Computed values

rev-vdW-DF2 predicts that AlMe2Cl adsorbed on bare TaC(100) (coverage 0.78 per nm², intact) has a shortest bond from adsorbate Cl to surface Ta of 2.66 Å. vdW-DF2 gives Me2AlCl on bare Ta(110) (undissociated, 0.81 molecules/nm²) (remark: at best metastable, as a reacted form is lower in r2SCAN+rVV10) a shortest bond from adsorbate Cl to surface Ta of 2.52 Å. vdW-DF2 gives Cl$_{2}$ on bare θ-phase TaN(0001) terminating in Ta (coverage 1.12 per nm², reacted: split into 2 × Cl (on Ta), 1 Cl-Cl bond opened) (remark: the surface is metastable, as it has a lower form) a shortest bond from adsorbate Cl to surface Ta of 2.56 Å. r2SCAN+rVV10 predicts that HfCl$_{4}$ on amorphous Ta$_{2}$O$_{5}$ with 4.7 OH/nm² (undissociated, 0.79 molecules/nm²) (remark: distant slab atoms move, so it may depend on the cell's size; one small patch, and a learned potential made the glass; the surface is metastable, as it has a lower form) has a shortest bond from adsorbate Cl to surface Ta of 2.62 Å, a shortest bond from adsorbate Hf to surface O of 2.13 Å, a shortest hydrogen bond (O-H···Cl, from the surface's H to the acceptor) of 2.25 Å and a largest change in Hf-Cl bond length on adsorption of 0.265 Å.